First-principles data

compound  space group  method  remark  enthalpy of formation [eV atom⁻¹]
NiPtTe2  R3m, #160  r2SCAN+rVV10  doubtful: it includes the strain energy of another functional's geometry  -0.24